Computed values

Crystal, Space group, Case, Functional, Remark, Result
SnSiO4, I41md, -, DFT-LDA, doubtful: it includes the strain energy of another functional's geometry, formation energy from the elements -2.44 eV/atom
tetragonal Ti2CO2, "I-4m2, #119", at 8 GPa, MACE-MPA-0 (machine-learned potential), -, volume per atom 11.6 Å³ per atom